Computed values

DFT-r2SCAN gives Na_i at the 90° C-core Shockley partial in the basal plane of hexagonal SiC (space group P6_3mc) (4H polytype, Burgers vector 1/3⟨1-100⟩, line along ⟨11-20⟩, glide plane (0001), core structure: glide set, with the single-period reconstruction, one defect per 12.3 Å of line) a shortest interatomic distance from Na in the bulk crystal (charge state +1) of 2.09 angstrom and a Löwdin atomic charge on Na in the bulk (q = +1) of 0.82 e.

DFT-r2SCAN predicts that a pair of substitutional Zn and F atoms on the Cu sublattice of cubic Cu (space group Fm-3m) (separated by 2.64 Å, their lattice sites by 2.53 Å, 2 host atoms adjacent to both, 108-site supercell) has a change in relaxation volume upon pair formation of 0.0 Å^3, a maximum displacement d_max of the host atoms of 0.07 angstrom, a net Bader charge of zinc of 0.32 e, a minimum Zn-Cu distance of 2.53 angstrom, an offset Δr(Zn) from the lattice site of 0.01 angstrom and a net Bader charge of fluorine of -0.76 e.